normal Zn-O bond near the interface of a-HfO2 on a-In3GaZn2O8 (0.9 Å into the amorphous HfO2 from interface 1, total charge 0, reaction: among the atoms of Zn-O + HF, a step that breaks O-H and Hf-O and forms Zn-O, O-Hf and O-H) was studied in RPBE (remark: one path at one site in one model; a more direct path may be much lower; more than one step, with one saddle converged; not checked against measurements), where its forward barrier equals 1.07 eV and its reverse barrier equals 1.58 eV. Within r2SCAN+rVV10, a free-standing (110) film of 3 cation layers cut from α-PbO2-type (Pbcn) SnO2 (indexed on a 4.7 × 5.7 × 5.2 Å cell, bare) (remark: not checked against measurements; the k-mesh can miss a band edge) is found to have an ionisation energy (mean of both faces) of 7.48 eV, an electron affinity (mean of both faces) of 5.74 eV and a theoretical band gap (counting any surface states) of 1.7 eV.